hexagonal La<sub>2</sub>O<sub>3</sub> in P-3m1, F at the O position paired with N at the O position, charge -1, spin 1/2, on the O site with 6 La at a mean 2.73 Å and the O site with 4 La at a mean 2.39 Å, about Cs symmetry, nucleus: La with 1 N at 2.30 Å and 6 O at 2.38 to 2.83 Å, 6.69 Å from the atom with the most spin by PBEsol on HSE06 geometries (remark: hardly checked against measurements for such a metal; this charge is never the stable one; the defect's images may have set the spin's place; the orbital term is left out, and may be large; the isotropic part lacks core polarization) => A<sub>iso</sub>(¹³⁹La) 26.4 MHz, anisotropic ¹³⁹La hyperfine coupling constant b (A∥ = a + 2b) -0.61 MHz